{"compound": "KBiTi2O6", "space_group": "Pmm2, orthorhombic", "method": "r2SCAN meta-GGA", "mass density [g/cm3]": 5.58, "formation energy ΔEcp relative to the most competing phases [meV atom⁻¹]": -22, "E_coh [eV per atom]": 5.64, "measured": "K0.5Bi0.5TiO3 (alloy, tetragonal, P4mm): density 5.77 g/cm³ (ceramic, 298 K, X-ray density, powder XRD Rietveld)"}
{"compound": "NiGe (nickel germanide)", "space_group": "P6_3/mmc, hexagonal", "method": "r2SCAN meta-GGA", "mass density [g/cm3]": 7.93, "formation energy ΔEcp relative to the most competing phases [meV atom⁻¹]": 28, "E_coh [eV per atom]": 4.50, "DOS at the Fermi level [per eV per atom]": 0.44}